When Cu3RuMg4 (space group P4/mmm) is calculated with SevenNet-0 (machine-learned potential), the formation enthalpy is -0.1 eV atom⁻¹. When ordered Sn0.5Ge0.5Se0.25Te0.75 (space group I4/mmm) is calculated with DFT-r2SCAN, the formation enthalpy is -0.1 eV atom⁻¹.